Calculated properties

Compound  System  Method  ⟨d(Hf)⟩, saddle point of wall motion [angstrom]
180° (010) wall between ferroelectric domains of Pca21 orthorhombic HfO2  Pbca-like wall, sign-reversed tetragonal mode, polar layers in register, strains normal to the polar axis εa = 0%, εb = -1.5%  r2SCAN+rVV10  2.175